First-principles data

With r2SCAN+rVV10, we obtain for initially bare NiSi(010), in the setting Pnma, whose b is the shortest axis, after adsorbing 7.1 S per nm² (1.13 nm² cell) (remark: a rebuilt layer, which a real surface needn't reach; from a provisional projection; the starting surface has a lower form) a mean ICOHP of the intact Ni–Si back bonds before modification, for surface Ni bonded to 1 S of the added atoms of -2.10 eV and a back-bond strength as mean ICOHP after modification, intact Ni–Si bonds of surface Ni bonded to 1 added S of -1.98 eV.
Calculations on vapor-phase GeH$_2$ insertion into a bond of RhH(CO)$_4$ producing Rh(GeH$_3$)(CO)$_4$ with transition-state theory with Eckart tunneling on ωB97M-V//ωB97X-D3(BJ) (remark: this method missed its lab check on rates; a lower saddle may exist; overstated, as the saddle lies below the reactants; may be far slower at low pressure) yield a log10 P$_{rxn}$ (per collision, T = 100 °C, high-pressure limit) of -2.3, a log10 P$_{rxn}$ (per collision, T = 200 °C, high-pressure limit) of -2.7, a log10 P$_{rxn}$ (per collision, T = 300 °C, high-pressure limit) of -3.0 and a log10 P$_{rxn}$ (per collision, T = 400 °C, high-pressure limit) of -3.1.
Calculations on the aqueous cleavage of the Zn-S bond of Zn(OH)(H2O)2-SH (a cluster model of ZnS) by OH⁻ (3 further explicit waters, etchant at 1 mol/L, hydrolysis) with r2SCAN-D4/SMD//B3LYP-D4 (remark: this method missed its lab check; the change with temperature is unreliable; the metal has fewer neighbors than in many solids, so may react far more easily than its film; the metal may hold too few waters; ωB97M-V's barriers on metals are below measured ones) yield a common logarithm of the transition-state theory (TST) rate per bond per second in 1 molar etchant at 80 °C of 3.8.
Calculations on C on O's site with added H near the interface of amorphous SiO2 on amorphous InGaZnO4 (2.2 Å into the amorphous InGaZnO4 from interface 2) with DFT (r2SCAN) (remark: one site in one model; includes a wider rearrangement of the stack; an unsure charge correction; the passivant doesn't stay bonded at the defect; not checked against measurements) yield a ΔE$_{pass}$ relative to H$_2$ molecules, E$_F$ at mid-gap of a-InGaZnO$_4$ (negative = exothermic) of -1.07 eV.
With DFT (r2SCAN), we obtain for a substitutional Y impurity at the Ga site in ordered Ga$_{0.75}$Al$_{0.25}$P [P$\bar{4}$3m] (ordered phase of the alloy) a nearest-neighbour Y–P distance, charge state 0 of 2.65 angstrom and an Y dopant offset from the lattice site at q = 0 of 0.05 angstrom.
Calculations on interstitial Ag in GaP with DFT (r2SCAN) yield a Bader charge on Ag for defect charge state q = +1 of 0.18 e and a Bader charge on Ag for defect charge state q = -1 of 0.06 e.
Calculations on a Zn atom (bonded to 3 O; to 4 O without the defect; 2.65 Å from the defect) at an O vacancy (charge +2; the missing O was bonded to 2 In and 2 Zn; nearest metals Zn at 2.2 Å, In at 2.5 Å, Zn at 2.6 Å, In at 2.6 Å and Zn at 3.3 Å) in amorphous In-Zn mixed oxide with a molar In-to-Zn ratio of 1:2 with DFT (r2SCAN) (remark: such values missed their lab check; a learned potential made the glass) yield a ⁶⁷Zn quadrupole coupling constant (C_Q) of 57.1 MHz and an EFG asymmetry parameter η of 0.14.
Calculations on interstitial H paired with an O interstitial in cubic Y$_2$O$_3$ [Ia$\bar{3}$] (charge +1, C1 symmetry, atom: the defect's H, with 1 O and 3 Y as neighbours) with DFT (r2SCAN) (remark: the structure may be metastable in r2SCAN) yield a H···O distance to the nearest acceptor that the O–H bond points toward of 1.91 angstrom, an O···O separation in the O–H···O contact with the nearest acceptor that the bond faces of 2.75 angstrom and an O-H···O angle to the nearest acceptor that the O-H bond points toward of 141 degrees.
Calculations on a substitutional In impurity at the Ga site paired with a substitutional Li impurity at the Ga site in GaN (charge -1, spin 1/2, about Cs symmetry, nucleus: N with 2 Ga at 1.88 Å, 1 Li at 1.95 Å and 1 In at 2.08 Å, 3.24 Å from the atom with the most spin) with hybrid DFT (HSE06) yield an isotropic ¹⁴N hfcc of 4.94 MHz, a dipolar hyperfine coupling T of ¹⁴N (A∥ = A$_{iso}$ + 2T) of 2.40 MHz, a ¹⁴N quadrupole coupling constant e²qQ/h of -1.74 MHz, an EFG asymmetry parameter η of 0.24, a Voronoi atomic spin population ρ of 0.045 electrons and a N$_s$↑ − N$_s$↓ in the atom's PAW sphere of 0.002 electrons.
Calculations on Ti(CH3)Cl3 adsorbed on Al-terminated γ-TiAl(110) precovered with 8.8 Cl per nm² (1.37 nm² cell) with rev-vdW-DF2 (remark: this method missed its lab check on clean surfaces; the surface itself rearranges; the layer rearranges into a lower form than its reference; an adsorbed state may be short-lived; the search may have missed a lower arrangement of the layer; may include a further rebuilding of the surface; the layer is metastable) yield an adsorption energy E$_{ads}$ (negative = bound) of -0.44 eV.
With hybrid DFT (HSE06), we obtain for a substitutional Ba impurity at the Al site in ordered Sc$_{0.125}$Al$_{0.875}$N [Cm] (alloy with ordered site occupancy, 2a crystallographic site with 4 adjacent nitrogen atoms, 1.91 Å away on average) (remark: a charge may not be stable; a lower state may be missing; the host's gap may be too narrow; not checked against measurements) a (3+/2+) CTL above the VBM of 0.01 eV and a (3+/2+) CTL below the CBM of 5.33 eV.
With PBEsol on r2SCAN geometries, we obtain for an O vacancy (4.4 Å into the orthorhombic Hf0.5Zr0.5O2 from the electrode's outer plane that the polarization points towards; nearest its centre are Hf at 1.6 Å, Zr at 1.9 Å and Hf at 2.0 Å) in a stack of orthorhombic Hf0.5Zr0.5O2 between TiN(111) electrodes (remark: atoms' shifts narrowly missed their lab check; one small model of the interface; the stack's own moments are left out) a defect-induced initial-state Hf 4f CLS of a single atom at 1.6 Å from the centre of the defect of -0.15 eV, a defect-induced initial-state Zr 3d CLS of a single atom at 1.9 Å from the centre of the defect of -0.62 eV, a defect-induced initial-state Hf 4f CLS of a single atom at 2.0 Å from the centre of the defect of -0.53 eV, a defect-induced initial-state O 1s CLS of a single atom at 2.2 Å from the centre of the defect of 0.05 eV, a defect-induced initial-state O 1s CLS of a single atom at 2.4 Å from the centre of the defect of 0.10 eV and a defect-induced initial-state Zr 3d CLS of a single atom at 2.8 Å from the centre of the defect of 0.36 eV.
Calculations on a Ga vacancy paired with interstitial H in beta-Ga$_2$O$_3$ [C2/m] (Ga sublattice position coordinated by 4 O atoms, mean separation 1.84 Å, total spin magnetization 1 μB (charge state -1), 0 μB (charge state -2), metastable state of the -1 defect) with DD-r2SCAN (remark: the host also self-traps holes; such barriers missed their lab check, and real ones can be far lower) yield a ΔE$_b$ for h⁺ capture (Marcus), initial charge state -2 of 0.15 eV.
Calculations on Fe on Y's site in rhombohedral YOF [R-3m] with DD-RSH-CAM yield a nearest-neighbour Fe–O distance, charge state 0 of 1.92 angstrom, a Fe dopant offset from the lattice site at q = 0 of 0.53 angstrom, a nearest-neighbour Fe–O distance, charge state -1 of 2.03 angstrom, a Fe dopant offset from the lattice site at q = -1 of 0.37 angstrom, a nearest-neighbour Fe–O distance, charge state -2 of 1.94 angstrom and a Fe dopant offset from the lattice site at q = -2 of 0.87 angstrom.
With rev-vdW-DF2, we obtain for the band of the umbrella of CH3 bonded to O (2 modes per cell) at the reacting site after the step O-H* + O-Hf(OMe)3* → (O)2Hf(OMe)2* + MeOH (earlier: Hf(OMe)4 monomer binds at O-H and loses OMe as MeOH) on amorphous SiO$_2$ surface with 4.1 OH groups per nm² (computational cell 1.5 nm² in area) (remark: not checked against measurements; one small patch, and a learned potential made the glass; the product may have lower forms) an IR intensity per cell with the field normal to the surface of 2.1 km/mol.
Calculations on the gas-phase dissociative ionization e⁻ + MnCp(CO)(PH3) → MnCp(PH3) + CO⁺ + 2 e⁻ with ωB97M-V//ωB97X-D3(BJ) (remark: not checked against measurements; a ground state's spin is unsure) yield a minimum energy thermochemically required for the reaction at 0 K of 15.28 eV.
With r2SCAN+rVV10//rev-vdW-DF2, we obtain for the Rh(C$_2$H$_4$)$_2$(acac) adsorbate on Rh(211) in the presence of 11.2 pre-adsorbed H atoms per nm² (1.78 nm² cell, acac: acetylacetonate) (remark: the same calculation in rev-vdW-DF2 missed its lab check on clean surfaces; the slab's lower magnetic state isn't used) an adsorption energy E$_{ads}$ (negative = bound) of -2.69 eV and a ΔE$_{ads}$ relative to the clean surface (positive = weaker adsorption) of 0.69 eV.
With DD-RSH-CAM + a hydrogenic model with r2SCAN's band mass, we obtain for a substitutional Ag impurity at the Sb site in BiSbTe$_3$ [P2/m] (ordered phase of the alloy) (remark: an unsure finite-size correction; spin-orbit coupling matters here, and is left out; less sure for a partly filled d or f shell; this method missed its lab check) a (0/-) CTL above the VBM of 0.00 eV, a (0/-) CTL below the CBM of 0.47 eV, a (-/2-) CTL above the VBM of 0.00 eV and a (-/2-) CTL below the CBM of 0.47 eV.
Calculations on the aqueous scission of the germanium–silicon bond in Ge(OH)$_3$-SiH$_3$ (a molecular model for SiGe) by HF in the presence of H$_3$O⁺ (associative route in 1 M pre-associated etchant with 3 extra explicit solvent waters) with ωB97M-V/C-PCM//B3LYP-D4 (remark: this method missed its lab check; ωB97M-V's barriers for Ge and SiGe are far above those from measured etch rates) yield a ΔG‡(25 °C, largest rise from reactants or any earlier minimum, incl. off-path) of 211.8 kJ/mol and a decadic logarithm of the Eyring–Polanyi rate per bond in s⁻¹ at 25 °C with the pre-formed etchant complex at 1 mol dm⁻³ of -24.3.
Calculations on an O vacancy near the interface of Al$_2$O$_3$ on SiO$_2$ on Si(001) (interface 4 (bottom Si(001) face against a-SiO$_2$), d = 1.4 Å into the SiO$_2$, site bonded to 2 Si atoms) with HISS (remark: one site in one model; one charge is only metastable; the same calculation in HSE06 missed its lab check) yield a thermodynamic charge-state transition energy (+1/0) from the top of the silicon valence band of -0.19 eV and a thermodynamic charge-state transition energy (0/-1) from the top of the silicon valence band of 1.75 eV.
Calculations on the nitrogen dangling bond (two silicon neighbors) with added hydrogen close to the interface between Si$_3$N$_4$ and (001) silicon (0.1 Å deep in a-Si$_3$N$_4$, measured from interface 2) with DFT (r2SCAN) (remark: one site in one model; a lower structure may be missing; not checked against measurements) yield a H binding energy, E$_F$ at the top of the Si valence band, reference interstitial H 4.3 Å into amorphous Si$_3$N$_4$, positive when bound of 1.97 eV, a H binding energy (positive if bound) relative to interstitial H 4.3 Å into amorphous Si$_3$N$_4$, Fermi level at mid-gap of Si of 1.97 eV and a H dissociation energy to an interstitial site 4.3 Å into a-Si$_3$N$_4$, E$_F$ at the Si CBM (positive if bound) of 1.85 eV.
With r2SCAN with HSE06 band edges, we obtain for a substitutional Sc impurity at the Zn site in ordered Mg$_{0.125}$Zn$_{0.875}$Se [F$\bar{4}$3m] (ordered alloy, Wyckoff 4b, NN: 4 Se, d$_{avg}$ = 2.47 Å, Δμ$_i$ = 0 vs. pure elements) (remark: not checked against measurements) a formation energy (E$_F$ = E$_g$/2) of -1.84 eV and an equilibrium charge state for a mid-gap Fermi level of 1 e.
With ωB97M-V//ωB97X-D3(BJ), we obtain for the gas-phase ion-pair formation e⁻ + NbHEt4 → NbEt4⁺ (rearranged) + H⁻ + e⁻ (remark: not checked against measurements) a minimum energy thermochemically required for the reaction at 0 K of 7.32 eV.
Calculations on Te-substituted AlP (F-43m, P-site dopant fraction 6.25%, dopant concentration 1.5×10²¹ cm⁻³) (neutral dopants arranged periodically, fixed undoped r2SCAN cell, without spin-orbit interaction) with DFT (r2SCAN) (remark: not checked against measurements) yield a number of conduction electrons per impurity atom of 1.